First-principles data

formula & symmetry & system & functional & result \\
\hline
orthorhombic IrCoNiAl$_3$ & Amm2, #38 & - & r2SCAN+rVV10 & N(E) within ~0.4 eV of E$_F$ 0.277 states/eV per atom; degree of spin polarisation around E$_F$ 26.81 %; highest spin magnetic moment among all atomic sites 1.085 Bohr magnetons \\
hexagonal TaNbV$_2$N$_4$ & P-6m2, #187 & substitutional O impurity at the N site (next to 3 Ta and 3 V), 1 out of 16 & r²SCAN & N(E) within ~0.4 eV of E$_F$ 0.264 states/eV per atom \\
triclinic Ti$_4$Mo & P-1, #2 & - & r2SCAN+SOC & N(E) within ~0.4 eV of E$_F$ 1.292 states/eV per atom \\
hexagonal CaMg$_3$Cu$_3$ & P6$_3$/m, #176 & - & r2SCAN+D3(BJ)-ATM & N(E) within ~0.4 eV of E$_F$ 0.350 states/eV per atom \\